Formula; Space group; Method; Enthalpy of formation [eV/atom]
Mo₃S₄Se₂; Cm; PET-MAD-S 1.6+D3(BJ) (machine-learned potential); -1.0